Computed values

Crystal; Case; Functional; Remark; Bader charge of Ir (ground state) [e]; Bader charge of Ir (with the core hole, counting its charge) [e]
clean (111) surface of iridium; "surface Ir atom (bonded to 9 Ir, and to N of the adsorbate; 0.2 Å above the adsorbate-free surface's top heavy atom; one of 2 alike) beside intact adsorbed Ta(NMe2)5, areal coverage of 0.98 per square nanometer"; r²SCAN on r²SCAN+rVV10 geometries; partly dissociated, with a bond stretched by over 18%; 0.10; -0.06